Simulation summary

## Ag2Mg (space group Cmcm)
r2SCAN results
states at the Fermi level per eV per atom of its element (Ag 4d): 0.032

## NiMgCa6 (space group R-3m)
r2SCAN results
states at the Fermi level per eV per atom of its element (Ca 3d): 0.47
states at the Fermi level per eV per atom of its element (Ni 3d): 0.13

## Pb2InPt2RhCe3 (space group Amm2)
r2SCAN results
states at the Fermi level per eV per atom of its element (Pb 6s): 0.015
states at the Fermi level per eV per atom of its element (Pb 6p): 0.38

## copper magnesium tin selenide (Cu2MgSnSe4) (space group P-42m)
r2SCAN results
states at the Fermi level per eV per atom of its element (Cu 3d): 0.069
states at the Fermi level per eV per atom of its element (Sn 5s): 0.007
states at the Fermi level per eV per atom of its element (Sn 5p): 0.002
states at the Fermi level per eV per atom of its element (Se 4p): 0.039